Calculated properties

At the HSE level, Cd on Ga's site next to S on N's site in wurtzite GaN in P63mc (charge +1, spin 1/2, about C1 symmetry, nucleus: Ga with 4 N at 1.94 Å, 1.94 Å from the atom with the most spin) (remark: the isotropic part lacks core polarization) shows an A_iso(⁶⁹Ga) of -97.1 MHz and an anisotropic part (A∥ − a_iso)/2 of the ⁶⁹Ga hyperfine interaction of 1.65 MHz.